{"compound": "Zr4NiPtGe2Si2", "space_group": "Cm", "method": "DFT (PBEsol)", "formation energy from the elements [eV per atom]": -1.00}
{"compound": "At2Br", "space_group": "C2", "system": "nanosheet, 1L nanosheet", "method": "rev-vdW-DF2", "remark": "doubtful: it includes the strain energy of another functional's geometry", "formation energy from the elements [eV per atom]": -0.25}
{"compound": "Rb2CaZn2S4", "space_group": "C2/m", "method": "SevenNet-0 (machine-learned potential)", "formation energy from the elements [eV per atom]": -1.26}
{"compound": "Co5Ga", "space_group": "C2/m", "method": "DFT (PBEsol)", "formation energy from the elements [eV per atom]": -0.07}
{"compound": "Y5Au4Al", "space_group": "P4/mmm", "method": "DFT-LDA", "remark": "doubtful: it includes the strain energy of another functional's geometry", "formation energy from the elements [eV per atom]": -0.79}
{"compound": "rocksalt LiI", "lab value": "formation enthalpy = -64.8 kcal/mol, or -1.41 eV/atom (single crystal, 298 K)", "method": "DFT-LDA", "remark": "doubtful: it includes the strain energy of another functional's geometry", "formation energy from the elements [eV per atom]": -1.50}
{"compound": "BaUO4", "space_group": "Pbcm", "lab value": "formation enthalpy = -3.4344 eV/atom (298 K)", "method": "SCAN", "remark": "doubtful: it includes the strain energy of another functional's geometry", "formation energy from the elements [eV per atom]": -3.48}
{"compound": "RuP3", "space_group": "P-1", "method": "r2SCAN meta-GGA", "formation energy from the elements [eV per atom]": -0.61}
{"compound": "Zr8CrFe2Pt", "space_group": "C222", "method": "r2SCAN meta-GGA", "remark": "doubtful: it includes the strain energy of another functional's geometry", "formation energy from the elements [eV per atom]": -0.13}
{"compound": "MgTaNi2", "space_group": "P4/mmm", "method": "r2SCAN meta-GGA", "formation energy from the elements [eV per atom]": -0.17}
{"compound": "Nb3ReSe8", "space_group": "Cm", "method": "DFT (PBEsol)", "remark": "doubtful: it includes the strain energy of another functional's geometry", "formation energy from the elements [eV per atom]": -0.77}
{"compound": "ZrTaAu8", "space_group": "Cmmm", "method": "r2SCAN meta-GGA", "formation energy from the elements [eV per atom]": -0.16}
{"compound": "YAgOSe", "space_group": "R-3m", "method": "r2SCAN meta-GGA", "formation energy from the elements [eV per atom]": -2.11}
{"compound": "Cs2RuF2IBr3", "space_group": "Fmm2", "method": "DFT (PBEsol)", "formation energy from the elements [eV per atom]": -1.49}
{"compound": "La2Pd2Sn", "space_group": "P4/mbm", "method": "DFT (PBEsol)", "formation energy from the elements [eV per atom]": -0.90}
{"compound": "Ba2GeO4", "space_group": "I4/mmm", "method": "DFT-LDA", "remark": "doubtful: it includes the strain energy of another functional's geometry", "formation energy from the elements [eV per atom]": -2.77}
{"compound": "PbTe3", "space_group": "P4/nmm", "method": "rev-vdW-DF2", "remark": "doubtful: it includes the strain energy of another functional's geometry", "formation energy from the elements [eV per atom]": -0.14}
{"compound": "NiPtSe4", "space_group": "P1", "method": "HSE06 hybrid DFT", "remark": "doubtful: it includes the strain energy of another functional's geometry", "formation energy from the elements [eV per atom]": -0.37}
{"compound": "FrK2As", "space_group": "Fm-3m", "method": "DFT (PBEsol)", "formation energy from the elements [eV per atom]": -0.25}
{"compound": "InSn3Bi", "space_group": "P21/m", "method": "HSE06 hybrid DFT", "remark": "doubtful: it includes the strain energy of another functional's geometry", "formation energy from the elements [eV per atom]": 0.13}
{"compound": "Mg3SiO", "space_group": "Imma", "method": "r2SCAN meta-GGA", "formation energy from the elements [eV per atom]": -1.14}
{"compound": "Sn3Ge4", "space_group": "C2/m", "method": "r2SCAN meta-GGA", "formation energy from the elements [eV per atom]": 0.04}
{"compound": "CaAuAl", "space_group": "P4/nmm", "method": "DFT (PBEsol)", "formation energy from the elements [eV per atom]": -0.67}
{"compound": "Hf2Ni2GaBi", "space_group": "I-42d", "method": "DFT (PBEsol)", "formation energy from the elements [eV per atom]": -0.52}